First-principles data

[r2SCAN meta-GGA] a-In–Ga–Zn–O with cation ratio In:Ga:Zn = 1:2:1, O atom (bonded to 1 In, 1 Ga and 2 Zn; 2.54 Å from the defect) at an O vacancy holding one H (charge -1; as H on metal; the missing O was bonded to 1 In, 1 Ga and 1 Zn; nearest metals Ga at 1.8 Å, Zn at 2.1 Å, In at 2.6 Å, Zn at 3.0 Å and Ga at 3.2 Å) (remark: such values missed their lab check; a learned potential made the glass; it may ionize in a larger cell; metals trap two of the electrons, and in HSE06 such forms are almost never as stable as charge +1; the sign means little, as η is near 1): ¹⁷O quadrupolar coupling constant C_Q = -3.41 MHz, asymmetry parameter of the nuclear quadrupole interaction = 0.99